First-principles data

Sn2PdCa (Cmcm, #63) (lattice parameters set to BaPdSn2 values) was studied in HSE06 hybrid DFT, where its average DOS within approximately ±0.2 eV of the Fermi level equals 0.395 states/eV per atom.
Ag2CaGe2 (I4/mmm, #139) (+3% (001) biaxial strain) was studied in DFT-LDA, where its average DOS within approximately ±0.2 eV of the Fermi level equals 0.306 states/eV per atom.
W3Mo4 (Fmm2) (+1.6% uniaxial strain along [001]) was studied in DFT (PBEsol), where its average DOS within approximately ±0.2 eV of the Fermi level equals 0.581 states/eV per atom, its strain energy E_s equals 4.023 meV atom⁻¹ and its uniaxial tensile stress (negative in compression) equals 5.357 GPa.
Within r2SCAN meta-GGA, BiAg3O4 (P-43m, #215) is found to have an average DOS within approximately ±0.2 eV of the Fermi level of 0.444 states/eV per atom.